Computed values

Formula & Symmetry & Case & Functional & Result \\
\hline
intermetallic Sc$_{6}$FeAg$_{2}$ & Amm2, No. 38 & -0.8% (010) biaxial strain & DFT (PBEsol) & density of states within about 0.2 eV of the Fermi level 1.474 states/eV per atom; energy relative to the unstrained cell 0.534 meV/atom; mean in-plane stress, positive in tension -0.698 GPa \\
Ni$_{2}$Ir$_{3}$GeSi$_{4}$ & Amm2, No. 38 & - & DFT (PBEsol) & density of states within about 0.2 eV of the Fermi level 0.449 states/eV per atom \\
molybdenum & Im$\bar{3}$m, No. 229 & - & DFT (PBEsol) & density of states within about 0.2 eV of the Fermi level 0.617 states/eV per atom; mean Fermi velocity 8.045 10⁵ m/s \\
intermetallic W$_{3}$Pt & Pm$\bar{3}$n, No. 223 & +2% (001) biaxial strain & TM & density of states within about 0.2 eV of the Fermi level 0.923 states/eV per atom; energy relative to the unstrained cell 25.71 meV/atom; mean in-plane stress, positive in tension 12.74 GPa \\
VCo$_{3}$B$_{2}$ (vanadium cobalt boride) & P6/mmm, No. 191 & - & r2SCAN meta-GGA & density of states within about 0.2 eV of the Fermi level 0.712 states/eV per atom \\
intermetallic MgPt$_{8}$ & I4/mmm, No. 139 & - & PBEsol+SOC & density of states within about 0.2 eV of the Fermi level 1.050 states/eV per atom \\
CdSr$_{2}$GeN & P2$_{1}$/m, No. 11 & -3% (001) biaxial strain & DFT-LDA & density of states within about 0.2 eV of the Fermi level 0.420 states/eV per atom \\
intermetallic Rh$_{3}$Au & Cmmm, No. 65 & same cell size and shape as Pt$_{3}$Au & DFT (PBEsol) & density of states within about 0.2 eV of the Fermi level 1.875 states/eV per atom; mean Fermi velocity 2.855 10⁵ m/s \\